{"formula": "glassy InGaZnO4", "case": "O atom (bonded to 1 In, 2 Ga and 1 Zn; to 2 Ga and 1 Zn without the defect; 3.25 Å from the defect) at an O vacancy (charge +2; the missing O was bonded to 1 In, 2 Ga and 1 Zn; nearest metals In at 2.3 Å, Zn at 2.3 Å, Ga at 2.4 Å, Ga at 2.7 Å and Ga at 2.9 Å)", "xc": "r2SCAN", "remark": "not checked against measurements; a learned potential made the glass; includes a lasting rearrangement of the glass; without the cell's charged background, about 0.2 eV higher per unit of positive charge; with the core hole its sign may differ", "initial-state O 1s core-level shift (CLS) from the mean O binding energy in the defect-free film [eV]": 0.19, "initial-state oxygen 1s core-electron binding energy minus that of the same atom without the defect [eV]": -0.40}